We ran LAK on r²SCAN geometries on InGaZnO4 (R3m) with Tl on 11.1% of the In sites (1.4×10²¹ cm⁻³) (crystal with Ga and Zn in separate layers, periodic array of neutral dopants, at the undoped r2SCAN lattice, no spin-orbit coupling) (remark: the same calculation in HSE06 missed its lab check) and found that its calculated ΔEg on doping (host-like band edges) is -0.143 eV.
When MoS₂ (2H polytype, P63/mmc) containing 7.7×10²⁰ Ta atoms per cm³ on 4.17% of its Mo lattice sites (bulk layered crystal, periodic array of neutral dopants, at the undoped r2SCAN+rVV10 lattice, no spin-orbit coupling) is calculated with r²SCAN on r²SCAN+rVV10 geometries (remark: the same calculation in HSE06 missed its lab check), the calculated ΔEg on doping (host-like band edges) is -0.039 eV.
We ran TASK on r²SCAN geometries on InAs:Sn (F-43m, [Sn] = 1.1×10²¹ cm⁻³, 6.25% of the In sublattice) (periodic array of neutral dopants, at the undoped r2SCAN+rVV10 lattice, no spin-orbit coupling) (remark: the same calculation in HSE06 missed its lab check) and found that its calculated ΔEg on doping (host-like band edges) is -0.135 eV.
When InGaZnO₄:Ce (R3m, 25% substitution on the Ga site, [Ce] = 3.1×10²¹ cm⁻³) (crystal with Ga and Zn in separate layers, periodic array of neutral dopants, at the undoped r2SCAN lattice, no spin-orbit coupling) is calculated with LAK on r²SCAN geometries (remark: the same calculation in HSE06 missed its lab check; dopant states pin the Fermi level, so the carrier count is an estimate), the calculated ΔEg on doping (host-like band edges) is 0.124 eV.
When InGaZnO₄:Sc (R3m, 25% substitution on the In site, [Sc] = 3.1×10²¹ cm⁻³) (crystal with Ga and Zn in separate layers, periodic array of neutral dopants, at the undoped r2SCAN lattice, no spin-orbit coupling) is calculated with LAK on r²SCAN geometries (remark: the same calculation in HSE06 missed its lab check), the calculated ΔEg on doping (host-like band edges) is 0.275 eV.
We ran TASK on r²SCAN geometries on germanium (space group Fd-3m) with a substitutional arsenic concentration of 1.4×10²¹ atoms/cm³ (3.12 at.%) (periodic array of neutral dopants, at the undoped r2SCAN lattice, no spin-orbit coupling, conduction band edge taken at L) (remark: the same calculation in HSE06 missed its lab check; the band edge that is followed isn't the host's outermost in this method) and found that its calculated ΔEg on doping (host-like band edges) is -0.035 eV.
When P-doped Si₃Ge (P-4m2) with 4.17% of the Si sites substituted (1.5×10²¹ cm⁻³) (ordered alloy, periodic array of neutral dopants, site beside 4 Si, at the undoped r2SCAN lattice, site symmetry -42m, no spin-orbit coupling) is calculated with r2SCAN (remark: the same calculation in HSE06 missed its lab check; another form is close in energy, and other methods may prefer it), the calculated ΔEg on doping (host-like band edges) is 0.057 eV.
We ran r2SCAN on c-Ge (Fd-3m) at a substitutional C doping level of 3.4×10²⁰ cm⁻³ (atomic fraction 0.781%) (periodic array of neutral dopants, at the undoped r2SCAN lattice, no spin-orbit coupling, conduction band edge taken at L) (remark: the same calculation in HSE06 missed its lab check; other states lie between the host-like edges; the band edge that is followed isn't the host's outermost in this method) and found that its calculated ΔEg on doping (host-like band edges) is -0.048 eV.
When tin-doped 4H-SiC (P6_3mc) containing 1.0×10²¹ cm⁻³ of substitutional Sn_Si (2.08% of that sublattice) (periodic array of neutral dopants, site beside 4 C (hexagonal), at the undoped r2SCAN lattice, site symmetry 3m, no spin-orbit coupling) is calculated with LAK on r²SCAN geometries (remark: the same calculation in HSE06 missed its lab check; another form is close in energy, and other methods may prefer it), the calculated ΔEg on doping (host-like band edges) is 0.000 eV.
When MoTe₂ (2H polytype, P63/mmc) containing 4.1×10²⁰ Ta atoms per cm³ on 3.12% of its Mo lattice sites (bulk layered crystal, periodic array of neutral dopants, at the undoped r2SCAN+rVV10 lattice, no spin-orbit coupling) is calculated with TASK on r²SCAN+rVV10 geometries (remark: the same calculation in HSE06 missed its lab check), the calculated ΔEg on doping (host-like band edges) is -0.025 eV.
When 3C-SiC (space group F-43m) doped with 1.8×10²¹ cm⁻³ Sn occupying 3.7% of the Si sites (periodic array of neutral dopants, at the undoped r2SCAN lattice, no spin-orbit coupling) is calculated with TASK on r²SCAN geometries (remark: the same calculation in HSE06 missed its lab check), the calculated ΔEg on doping (host-like band edges) is -0.043 eV.
We ran LAK on r²SCAN geometries on ZnO (hexagonal, P63mc) with 2.78% Y occupancy on the Zn site (1.2×10²¹ cm⁻³) (periodic array of neutral dopants, at the undoped r2SCAN lattice, no spin-orbit coupling) (remark: the same calculation in HSE06 missed its lab check) and found that its calculated ΔEg on doping (host-like band edges) is 0.047 eV.
We ran r2SCAN on SiGe (F-43m) with Al replacing 1.56% of the Si atoms (3.7×10²⁰ cm⁻³) (ordered alloy, periodic array of neutral dopants, at the undoped r2SCAN lattice, no spin-orbit coupling) (remark: the same calculation in HSE06 missed its lab check) and found that its calculated ΔEg on doping (host-like band edges) is -0.035 eV.
When hexagonal SiC (4H, P6₃mc) containing 7.6×10²⁰ Bi atoms/cm³ in place of 1.56% of the Si atoms (periodic array of neutral dopants, site beside 4 C (quasi-cubic), at the undoped r2SCAN lattice, site symmetry 3m, no spin-orbit coupling) is calculated with LAK on r²SCAN geometries (remark: not checked against measurements; another form is close in energy, and other methods may prefer it), the calculated ΔEg on doping (host-like band edges) is -0.019 eV.
We ran LAK on r²SCAN geometries on ZnO:F (P6_3mc, N_F = 8.8×10²⁰ cm⁻³, substitutional on 2.08% of the O sublattice) (periodic array of neutral dopants, at the undoped r2SCAN lattice, no spin-orbit coupling) (remark: the same calculation in HSE06 missed its lab check) and found that its calculated ΔEg on doping (host-like band edges) is -0.039 eV.
When WSe₂ (2H polytype, P63/mmc) containing 6.7×10²⁰ As atoms per cm³ on 2.08% of its Se lattice sites (bulk layered crystal, periodic array of neutral dopants, at the undoped r2SCAN+rVV10 lattice, no spin-orbit coupling) is calculated with TASK on r²SCAN+rVV10 geometries (remark: the same calculation in HSE06 missed its lab check), the calculated ΔEg on doping (host-like band edges) is -0.062 eV.
When InAs:B (F-43m, [B] = 1.1×10²¹ cm⁻³, 6.25% of the In sublattice) (periodic array of neutral dopants, at the undoped r2SCAN+rVV10 lattice, no spin-orbit coupling) is calculated with r2SCAN (remark: the same calculation in HSE06 missed its lab check; the doped cell's gap is inverted; the doped cell is a semimetal), the calculated ΔEg on doping (host-like band edges) is -0.190 eV.
When SiGe (F-43m) with In on 3.7% of the Si sites (8.7×10²⁰ cm⁻³) (ordered alloy, periodic array of neutral dopants, at the undoped r2SCAN lattice, no spin-orbit coupling) is calculated with TASK on r²SCAN geometries (remark: the same calculation in HSE06 missed its lab check), the calculated ΔEg on doping (host-like band edges) is -0.201 eV.
We ran r2SCAN on SiGe (F-43m) with P replacing 3.7% of the Ge atoms (8.7×10²⁰ cm⁻³) (ordered alloy, periodic array of neutral dopants, at the undoped r2SCAN lattice, no spin-orbit coupling) (remark: the same calculation in HSE06 missed its lab check) and found that its calculated ΔEg on doping (host-like band edges) is -0.017 eV.
We ran r2SCAN on GaAs (F-43m) with Si replacing 1.56% of the As atoms (3.4×10²⁰ cm⁻³) (periodic array of neutral dopants, at the undoped r2SCAN lattice, no spin-orbit coupling) (remark: the same calculation in HSE06 missed its lab check) and found that its calculated ΔEg on doping (host-like band edges) is -0.018 eV.
We ran r2SCAN on heavily antimony-doped 3C-SiC (F-43m) with 1.56% silicon-site substitution (7.6×10²⁰ cm⁻³) (periodic array of neutral dopants, at the undoped r2SCAN lattice, no spin-orbit coupling) (remark: the same calculation in HSE06 missed its lab check) and found that its calculated ΔEg on doping (host-like band edges) is -0.015 eV.
We ran LAK on r²SCAN geometries on 3C-SiC (F-43m) with Al on 0.926% of the C sites (4.5×10²⁰ cm⁻³) (periodic array of neutral dopants, at the undoped r2SCAN lattice, no spin-orbit coupling) (remark: not checked against measurements) and found that its calculated ΔEg on doping (host-like band edges) is 0.066 eV.
When 3C-SiC (space group F-43m) doped with 3.0×10²¹ cm⁻³ N occupying 6.25% of the C sites (periodic array of neutral dopants, at the undoped r2SCAN lattice, no spin-orbit coupling) is calculated with TASK on r²SCAN geometries (remark: the same calculation in HSE06 missed its lab check), the calculated ΔEg on doping (host-like band edges) is -0.009 eV.
When GaN (P63mc) with Zn on 6.25% of the Ga sites (2.7×10²¹ cm⁻³) (periodic array of neutral dopants, at the undoped r2SCAN lattice, no spin-orbit coupling) is calculated with TASK on r²SCAN geometries (remark: the same calculation in HSE06 missed its lab check), the calculated ΔEg on doping (host-like band edges) is -0.156 eV.